Computed values

Crystal; Symmetry; Theory; Mean Bader effective charge Q_B of Ag [e]; Mean Bader effective charge Q_B of Sn [e]; Mean Bader effective charge Q_B of I [e]; Mean Bader effective charge Q_B of F [e]
Ag3F6I2Sn; #12; r²SCAN; 0.65; 2.82; -0.10; -0.76